crystal & space group & theory & result \\
\hline
HgSiTe₃ & No. 12 & r2SCAN+rVV10 & ΔE_f -0.09 eV atom⁻¹ \\
Cs₂SbTl & No. 11 & r2SCAN & r2SCAN band gap without spin-orbit coupling 0.58 eV \\
Ti2Pd3 & C2/m & r2SCAN & modulus of rigidity 49.5 GPa; E 135 GPa; Poisson's ratio ν 0.37; theoretical density 9.01 g/cm³; modulus of hydrostatic compression 167 GPa; universal elastic anisotropy (A_U) 2.2 \\
Mg2RuAl3 & P63/mmc & r2SCAN & ε′(633 nm) 1.1; absorptive part ε_2 of the complex permittivity for 633 nm light 20 \\
C₃Hf₂S₃Ti₄ & No. 15 & r2SCAN & hafnium 5d occupation number per atom 3.0; titanium 3d occupation number per atom 2.8; Ti 3d-band center vs. E_F (occupied states) -3.09 eV; carbon 2p occupation number per atom 3.4; C 2p-band center vs. E_F (occupied states) -3.75 eV; sulfur 3p occupation number per atom 4.6 \\
BaMgSe₄Si & No. 11 & r2SCAN+rVV10 shifted to the HSE06 gap & theoretical onset–gap separation (E_onset − E_gap) 0.87 eV; lowest photon energy with direct absorption coefficient α_dir ≥ 10 μm⁻¹ 4.04 eV; linear absorption coefficient (direct transitions, 589 nm) 0.00 per μm; theoretical maximum power conversion efficiency of a 0.5 μm thick solar cell from direct absorption 4.0 % \\
OSb₂Te₂ & No. 12 & r2SCAN+rVV10 & bulk/shear modulus ratio 1.66; longitudinal wave velocity 2.83 km s⁻¹; transverse wave speed c_T 1.63 km s⁻¹; average sound speed v_avg 1.81 km s⁻¹; Debye temperature θ_D 178 K; minimum lattice thermal conductivity κ_min 0.37 W/mK \\
Mn₂O₆SnTl & No. 1 & r2SCAN+U & V_zz(Tl) 18.1 ×10²¹ V/m²; EFG asymmetry parameter η at the Tl site 0.07; V_zz(Sn) 6.33 ×10²¹ V/m²; EFG asymmetry parameter η at the Sn site 0.31 \\
Cu₃La₃Pd₂ & No. 63 & r2SCAN & hyperbolic bandwidth 0.00 eV; mean imaginary part of the interband dielectric function from 800 to 2500 nm 40 \\
CoNOZn & No. 129 & HSE06 & theoretical energy gap 2.31 eV \\
Bi₂NbPd₉ & No. 123 & r2SCAN & average volume per atom 16.7 Å³/atom \\
Bi₂Ca₃PdSn₃ & No. 189 & r2SCAN+rVV10 & average volume per atom 27.4 Å³/atom \\